Simulation summary

According to B2GP-PLYP-D3(BJ)//ωB97X-D3(BJ), the gas-phase ion-pair formation e⁻ + Ti(NH2)(NMe2) → Ti(NH2)⁺ + NMe2⁻ + e⁻ (remark: not checked against measurements; a structure keeps a stray imaginary mode) has a thermochemical threshold energy at 0 K of 9.37 eV. At the ωB97M-V//r2SCAN+rVV10 level, Cl$_2$ on clean Si(100)-p(2×2) with buckled dimers (coverage 0.85 per nm², reacted: split into 2 × Cl (on Si), 1 Cl-Cl bond opened) (remark: the same calculation in r2SCAN+rVV10 missed its lab check) shows a reactive adsorption energy from the gas (negative if exothermic) of -5.74 eV. According to HSE06 ΔSCF on r2SCAN geometries, a metal with a share of the trapped electrons at an O vacancy (charge 0) in amorphous InGaZnO4 of low density (5.24 g/cm³) (remark: not checked against measurements; a learned potential made the glass; some sites aren't minima in HSE06; some sites include a lasting rearrangement of the glass) has a core-level Ga 2p binding-energy shift (relative to its element's mean in the defect-free film, mean over 24 sites where that is Ga) of -0.37 eV, a core-level Ga 2p binding-energy shift (relative to its element's mean in the defect-free film, lowest of 24 sites where that is Ga) of -0.76 eV, a core-level Ga 2p binding-energy shift (relative to its element's mean in the defect-free film, highest of 24 sites where that is Ga) of 0.16 eV, a scatter (1σ) of the core-level Ga 2p binding-energy shift (over 24 sites where that is Ga) of 0.27 eV, a core-level Zn 2p binding-energy shift (relative to its element's mean in the defect-free film, mean over 15 sites where that is Zn) of 0.08 eV and a core-level Zn 2p binding-energy shift (relative to its element's mean in the defect-free film, lowest of 15 sites where that is Zn) of -0.54 eV. According to r2SCAN+rVV10, monoclinic ZrO$_2$ (P21/c) (pinned to the (111) surface mesh of the polar phase at +3% biaxial strain, own lowest-energy film orientation) (remark: not checked against measurements) has a mean static permittivity (at fixed strain) of 21.5, a static permittivity normal to the film (at fixed strain, with its long axis at about 55° to the film's normal, its twofold axis at about 55° to the film's normal and the normal within its obtuse angle) of 21.7, a mean optical permittivity of 5.02, a lowest principal static permittivity (at fixed strain) of 17.7, a middle principal static permittivity (at fixed strain) of 22.6 and a highest principal static permittivity (at fixed strain) of 24.3.